Computed values

At the r2SCAN level, rhombohedral lithium vanadium technetium oxide (LiVTc<sub>2</sub>O<sub>6</sub>) (R3, no. 146) shows a calculated lowest direct bandgap of 0.58 eV.